Computed values

Q: What does r²SCAN + Boltzmann transport with electron-phonon scattering give for intermetallic ZrGa₂ [Cmmm] (cell edges ordered a < c < b) (remark: this method missed its lab check on Hall coefficients for a constant mean free path)?
A: The ordinary weak-field Hall coefficient at 295 K (negative if electron-like) (field along a) is -2.35 ×10⁻¹⁰ m³/C, the ordinary weak-field Hall coefficient at 295 K (negative if electron-like) (field along b) is 3.95 ×10⁻¹⁰ m³/C, the ordinary weak-field Hall coefficient at 295 K (negative if electron-like) (field along c) is 3.01 ×10⁻¹⁰ m³/C, the ordinary weak-field Hall coefficient at 295 K (negative if electron-like) (averaged over directions) is 1.54 ×10⁻¹⁰ m³/C and the phonon-limited Hall mobility at 295 K (from the means over directions) is 7.5 cm²/(V s).

Q: What does DFT-r2SCAN give for a Cr atom occupying a Zr lattice site in monoclinic zirconium(IV) oxide?
A: The Bader charge of the Cr atom (defect charge +2) is 2.28 e, the Bader charge of the Cr atom (defect charge +1) is 2.18 e, the Bader charge of the Cr atom (defect charge 0) is 2.06 e, the Bader charge of the Cr atom (defect charge -1) is 1.88 e and the Bader charge of the Cr atom (defect charge -2) is 1.49 e.